Computed values

At the r2SCAN level, W-site Cl at the symmetric tilt grain boundary with (103) boundary plane and [010] tilt axis in C11b WSi2 (Γ = 1/1.00 atoms/nm²) (remark: not checked against measurements) shows a segregation energy from a substitutional site in bulk WSi2 (negative if bound) (most stable site) of -1.32 eV. According to r2SCAN, Sb_Si substitutional defect at the coincidence-site interface of tetragonal-phase WSi2(110) and Ti-terminated TiN(111) (one solute per 0.71 nm² of interface, lattice-matched at 4:9 surface cells with a 0.2° twist, mismatch strain of 1.2% and 0.4% taken up by TiN) (remark: not checked against measurements; an idealized interface, with no sites tried inside the TiN) has a segregation energy from a substitutional site in bulk WSi2 (negative if bound) (most stable site) of -0.78 eV.